r²SCAN+D3(BJ)-ATM run on MgCd3S3Se in Pm, V_Cd^{×} defect (site 1 of 3), 32-atom host supercell (remark: doubtful: the moment doesn't fit the electron count, so bands are partly filled on this k-mesh) finished: net spin moment of the cell = 1.893 μB, largest spin moment on one atom = 0.340 μB
LDA run on ZnAlAsS in R3m, Cd substituting for Al, 1 in 16 (remark: doubtful) finished: net spin moment of the cell = 0.381 μB, largest spin moment on one atom = 0.059 μB
r²SCAN+D4 run on In2Ga5AlP8 in P3m1, V_P^{×} defect (site 6 of 8), 48-atom host supercell (remark: doubtful) finished: net spin moment of the cell = 1 μB
PBEsol run on digallium pentatelluride in I4/m, Pb_Ga defect, 1 of 16 replaced (remark: doubtful: the moment doesn't fit the electron count, so bands are partly filled on this k-mesh) finished: net spin moment of the cell = 0.566 μB, largest spin moment on one atom = 0.050 μB